First-principles data

Compound & Space group & System & Functional & Result \\
\hline
SnZn2GeO6 & R3 & Li dopant on a Zn site (3-fold site), 25% Li & DFT-LDA & net magnetic moment of the simulation cell (spin only) 0.997 Bohr magnetons; max. atomic spin moment ms 0.090 Bohr magnetons \\
wolframite InTaO4 & P2/c & (001) surface, 10.3 Å film & r2SCAN meta-GGA & EA 3.7 eV \\
Co3Ir & Cmmm & - & r2SCAN meta-GGA & mean density of states in a window of roughly ±0.4 eV centred on EF 0.958 states/eV per atom; degree of spin polarisation around EF -52.45 %; max. atomic spin moment ms 2.052 Bohr magnetons \\
Cu3Al2 & C2/m & (001) surface, 5.2 Å film & DFT-LDA & mean density of states in a window of roughly ±0.2 eV centred on EF 0.339 states/eV per atom \\